Computed values

compound  symmetry  theory  result
Y2CrGaC  P4/mmm  r2SCAN  principal component of the electric field gradient at the gallium site -3.17 ×10²¹ V/m²; Ga-site field-gradient asymmetry parameter 0.00; magnitude of e²qQ/h at the Ga site 13.1 MHz; highest nuclear quadrupole resonance frequency of gallium 6.56 MHz; principal component of the electric field gradient at the carbon site -2.60 ×10²¹ V/m²; C-site field-gradient asymmetry parameter 0.00
SrMg₂Ge  P4/nmm  r2SCAN  principal component of the electric field gradient at the strontium site 4.49 ×10²¹ V/m²; Sr-site field-gradient asymmetry parameter 0.00; magnitude of e²qQ/h at the Sr site 33.1 MHz; highest nuclear quadrupole resonance frequency of strontium 5.52 MHz; principal component of the electric field gradient at the germanium site 7.12 ×10²¹ V/m²; Ge-site field-gradient asymmetry parameter 0.00